Calculated properties

Q: What does r²SCAN give for the Ba$_2$SmOsO$_6$(111) surface in Fm$\bar{3}$m, #225 (outermost layer half a layer of Sm, subsurface Ba) (remark: The ionisation energy lies outside the usual range, so it may be wrong)?
A: The outward displacement of the outermost Sm atoms relative to the slab centre is -0.19 Å.

Q: What does r²SCAN give for the Ca$_2$YAu$_3$(010) surface in Cmmm, #65 (outermost layer Ca, subsurface Au)?
A: The outward displacement of the outermost Ca atoms relative to the slab centre is -0.02 Å.

Q: What does r²SCAN give for the Y$_2$MnS$_4$(010) surface in Cmc2$_1$, #36 (outermost layer S, subsurface S and Y)?
A: The outward displacement of the outermost S atoms relative to the slab centre is -0.14 Å.

Q: What does r²SCAN give for the (100) surface of KPO2F2 in Pnma (ending in half a plane of F over PO2, F, K, half a plane of F and K)?
A: The outward displacement of the outermost F atoms relative to the slab centre is -0.98 Å.

Q: What does r²SCAN give for the ZnRuO$_4$(110) surface in P2/c, #13 (outermost layer O, subsurface O)?
A: The outward displacement of the outermost O atoms relative to the slab centre is 0.12 Å.

Task: estimate the r²SCAN+U result for the layered perovskite K$_2$MnF$_4$(101) surface (outermost layer half a layer of F, subsurface K).
Answer: outward displacement of the outermost F atoms relative to the slab centre -0.09 Å

Task: estimate the r²SCAN+rVV10 result for the Ca$_2$Sb(101) surface in I4/mmm, #139 (outermost layer half a layer of Ca, subsurface Ca and Sb).
Answer: outward displacement of the outermost Ca atoms relative to the slab centre 0.25 Å

Q: What does r²SCAN give for the (100) surface of ZrTi2Ga4 in I4/mmm (ending in 2 Ga over ZrTi2)?
A: The outward displacement of the outermost Ga atoms relative to the slab centre is -0.02 Å.

Task: estimate the r²SCAN+rVV10 result for the (20-1) surface of Ba3Cu2As4 in C2/m (ending in BaAs over As).
Answer: outward displacement of the outermost Ba atoms relative to the slab centre -0.16 Å and outward displacement of the outermost As atoms relative to the slab centre -0.19 Å

Task: estimate the r²SCAN result for the Ba$_2$NiReO$_6$(110) surface in Fm$\bar{3}$m, #225 (outermost layer 2 O, subsurface Ba$_2$NiReO$_2$).
Answer: outward displacement of the outermost O atoms relative to the slab centre -0.13 Å

Q: What does r²SCAN give for the YbNi$_2$Ge$_2$(001) surface in I4/mmm, #139 (outermost layer half a layer of Yb, subsurface Ge)?
A: The outward displacement of the outermost Yb atoms relative to the slab centre is -0.38 Å.

Q: What does r²SCAN give for the SrCo$_2$As$_2$(101) surface in I4/mmm, #139 (outermost layer As, subsurface Co)?
A: The outward displacement of the outermost As atoms relative to the slab centre is 0.08 Å.